crystal & symmetry & system & functional & result \\
\hline
InGaAsSb & Pmm2, orthorhombic & +1.5% biaxial strain in the (001) plane & DFT (PBEsol) & lowest optical phonon at the zone centre (negative if imaginary) 47.01 cm⁻¹ \\
AlB$_{2}$N$_{2}$P & Cm, monoclinic & -1% biaxial strain in the (001) plane & PBE+D3(BJ) & energy relative to the unstrained cell 1.603 meV/atom; mean in-plane stress, positive in tension -1.797 GPa \\